First-principles data

DFT (r2SCAN) predicts that orthorhombic Mo4 Ta1 Ti1 (space group Cmmm, No. 65) has an interband contribution to ε2 at 3 eV of 22 and an interband contribution to ε2 at 5 eV of 19. DFT (r2SCAN) gives monoclinic P3 Rh3 Sr1 (space group C2/m, No. 12) an interband contribution to ε2 at 0.5 eV of 45, an interband contribution to ε2 at 0.75 eV of 34, an interband contribution to ε2 at 1 eV of 26, an interband contribution to ε2 at 1.25 eV of 24, an interband contribution to ε2 at 1.5 eV of 22 and an interband contribution to ε2 at 2 eV of 17. DFT (r2SCAN) gives La2CoB10 (space group Pbam) an interband contribution to ε2 at 0.5 eV of 14, an interband contribution to ε2 at 0.75 eV of 13, an interband contribution to ε2 at 1 eV of 14, an interband contribution to ε2 at 1.25 eV of 11, an interband contribution to ε2 at 1.5 eV of 12 and an interband contribution to ε2 at 2 eV of 11. DFT (r2SCAN) predicts that cubic Ce1 Ir1 O6 Ra2 (space group Fm-3m, No. 225) has an interband contribution to ε2 at 3 eV of 0.74 and an interband contribution to ε2 at 5 eV of 2.1. DFT (r2SCAN) predicts that tetragonal Hf1 Mg3 Sc4 (space group P4/mmm, No. 123) has an interband contribution to ε2 at 0.5 eV of 60, an interband contribution to ε2 at 0.75 eV of 46, an interband contribution to ε2 at 1 eV of 38, an interband contribution to ε2 at 1.25 eV of 26, an interband contribution to ε2 at 1.5 eV of 21 and an interband contribution to ε2 at 2 eV of 14. DFT (r2SCAN) predicts that tetragonal Ga1 S4 Sc8 (space group I4/m, No. 87) has an interband contribution to ε2 at 3 eV of 8.7 and an interband contribution to ε2 at 5 eV of 5.3. DFT (r2SCAN) predicts that Pt7Ga2Sn (space group I4/mmm) has an interband contribution to ε2 at 0.5 eV of 33, an interband contribution to ε2 at 0.75 eV of 65, an interband contribution to ε2 at 1 eV of 53, an interband contribution to ε2 at 1.25 eV of 43, an interband contribution to ε2 at 1.5 eV of 47 and an interband contribution to ε2 at 2 eV of 26. DFT (r2SCAN) gives Sr3Al2SnSi (space group Imm2) an interband contribution to ε2 at 0.5 eV of 4.2, an interband contribution to ε2 at 0.75 eV of 5.2, an interband contribution to ε2 at 1 eV of 10, an interband contribution to ε2 at 1.25 eV of 9.2, an interband contribution to ε2 at 1.5 eV of 8.2 and an interband contribution to ε2 at 2 eV of 14. DFT (r2SCAN) gives rhombohedral Co2 La1 Zn1 (space group R3m, No. 160) an interband contribution to ε2 at 3 eV of 14 and an interband contribution to ε2 at 5 eV of 5.3. DFT (r2SCAN) gives cubic Cr1 Mn1 Rh1 Zn1 (space group F-43m, No. 216) an interband contribution to ε2 at 0.5 eV of 45, an interband contribution to ε2 at 0.75 eV of 37, an interband contribution to ε2 at 1 eV of 27, an interband contribution to ε2 at 1.25 eV of 24, an interband contribution to ε2 at 1.5 eV of 24 and an interband contribution to ε2 at 2 eV of 17. DFT (r2SCAN) predicts that TiRuIrIn (space group F-43m) has an interband contribution to ε2 at 3 eV of 34 and an interband contribution to ε2 at 5 eV of 12. DFT (r2SCAN) gives tetragonal Al1 Sr8 (space group I4/mmm, No. 139) an interband contribution to ε2 at 3 eV of 3.5 and an interband contribution to ε2 at 5 eV of 1.5.